chalcopyrite CuAlS2 (I-42d), Bi substituting for Al, 1 in 10 by DFT-HSE06 => computed max. energy gap near EF 2.520 eV, computed ε(lowest unoccupied) − ε(highest occupied) 2.520 eV [lab value: undoped CuAlS2 (chalcopyrite, I-42d): band gap 3.5 eV (direct)]
cubic perovskite potassium copper fluoride, Va_{Cu}^{0} center, 40-atom cell by r2SCAN+D4 => DOS within ~0.4 eV of EF 0.309 states/eV per atom
Fe2Pd3Au (P4/mmm) by DFT-r2SCAN => volume per atom 14.6 Å3/atom
ordered Hf0.5Ti0.5Te2 (P2/m), nanosheet, 3 layers by optB88-vdW => DOS within ~0.2 eV of EF 0.319 states/eV per atom
Hf4MoPd3 (P4/mmm), Hf_{Mo}^{0} center, 32-atom cell by DFT-r2SCAN => DOS within ~0.4 eV of EF 0.820 states/eV per atom
LaTiGe(1 0 0) surface (P4/nmm), 6.2 Å film by HSE12s (remark: doubtful) => total magnetic moment per atom 0.27 Bohr magnetons per atom
SrCaAg(1 0 0) surface (I4mm), 9.5 Å film by EV93 => vacuum work function 2.75 eV
Ba4CuAgAu8Sb6 (I-42m) by MACE-MPA-0 (machine-learned potential) => E_f -0.57 eV atom⁻¹
La2ZnIn (P4/mmm), (110) surface, 8.0 Å film by HSE12 (remark: doubtful: it includes the strain energy of another functional's geometry) => surface energy γ 0.88 J m⁻²
FeCo3Ga2(1 1 0) surface (P4/mmm), 4.0 Å film by PET-OMat-S (machine-learned potential) => surface energy γ 1.64 J m⁻²
Ag2CrBr6 (R-3), sheet, 1 layer by r2SCAN+rVV10+SOC => total magnetic moment per atom 0.23 Bohr magnetons per atom
HfPd2Sn, (110)-cut slab, about 9 Å thick by rMS-RPBEl => DOS within ~0.2 eV of EF 0.573 states/eV per atom
Ca2CuFeO3S (P4/nmm), (100) surface, 5.6 Å film by DFT-HSE06 (remark: doubtful: it includes the strain energy of another functional's geometry) => surface energy γ 0.84 J m⁻²
Fe2Al(1 0 0) surface (I4/mmm), 5.7 Å film by DFT-PBEsol => computed VBM–CBM gap 0.00 eV
ordered In0.2Ga0.2Al0.6Sb(0 1 0) surface (Imm2), 6.6 Å film by r2SCAN+SOC (remark: doubtful: it includes the strain energy of another functional's geometry) => surface energy γ 0.61 J m⁻²
LaSc3Zn4 (P4/mmm), Hf_{Sc} center (site 2 of 3), 1 in 12 by DFT-PBEsol => substitution energy 0.68 eV
V3Mo3Al (P-1), (010) surface, 11.3 Å film by HSE12 (remark: doubtful: it includes the strain energy of another functional's geometry) => surface energy γ 2.89 J m⁻²
IrCo3Ni2 (P3m1), (11-20) surface, 3.8 Å film by DFT-HSE06 (remark: doubtful: the run may have ended in a false, metastable or unconverged electronic or spin state) => total magnetic moment per atom 1.52 Bohr magnetons per atom
ordered In0.75Ga0.25As0.75Sb0.25 (Pmm2), As_{Sb}^{0} center, 32-atom cell, from the pure elements by DFT-HSE06 => defect formation energy -0.46 eV
NbVRu2 (P4/mmm), (110) surface, 8.2 Å film by DFT-HSE06 => vacuum work function 4.66 eV
Fr2Zn2Te3(0 1 0) surface (C2/m), 11.2 Å film by PBEsol+U (remark: doubtful: it includes the strain energy of another functional's geometry) => surface energy γ 0.18 J m⁻²
YPb3 (Pm-3m) by DFT (LDA) => DOS within ~0.4 eV of EF 0.525 states/eV per atom
LiCu4Zn4 (I4/mmm) by r2SCAN+SOC => DOS within ~0.4 eV of EF 0.257 states/eV per atom
Al4B4N7P (Pm), Si_{B} center (site 3 of 4), 12.5% Si by r2SCAN-L (remark: doubtful: the k-mesh, or the interpolation on it, may be too coarse) => DOS within ~0.4 eV of EF 0.026 states/eV per atom
CuAgTlAlS4 (I-4) by DFT-HSE06 => orientationally averaged effective hole mass (harmonic average) 0.535 mₑ, ΔE_mix vs. I-4 Ag2TlAlS4 and I-4 Cu2TlAlS4 0.050 meV per atom
Pb4SnSe2Te3 (Cm) by r2SCAN+rVV10 (remark: doubtful) => average electron effective mass 0.16 mₑ
rubidium metaphosphate (RbPO3) (P21/c) by DFT-HSE06 => smallest interatomic separation 1.483 Å
Pt2Ni3Al5(1 0 1) surface (P4/mmm), 11.6 Å film by DFT-r2SCAN => average nearest-neighbor distance ⟨dNN⟩ 2.470 Å, extent of the slab's atomic coordinates along the surface normal 11.16 Å, smallest interatomic separation 2.352 Å
Ga3B2NP4(11-20) surface (R3m), 3.4 Å film by DFT-r2SCAN => surface energy γ 0.56 J m⁻²
V3NbCo2 (P4/mmm) by DFT-PBEsol => volume per atom 12.8 Å3/atom
La2Pd3AuSb4 (C222), Pb_{Sb} center (site 2 of 3), 1 in 12 by vdW-DF-cx => DOS within ~0.4 eV of EF 0.389 states/eV per atom
MgTi2Mo (P4/mmm), (110) surface, 4.5 Å film by r2SCAN+rVV10 => computed VBM–CBM gap 0.00 eV